DFT results

Within DFT-PBEsol, V3B4 [Immm] is found to have a density of states within about 0.2 eV of the Fermi level of 0.403 states/eV per atom. AgPd2RhMg4 [R-3m, no. 166] (+3% equibiaxial strain in (0001)) was studied in vdW-DF-C09, where its density of states within about 0.2 eV of the Fermi level equals 0.420 states/eV per atom.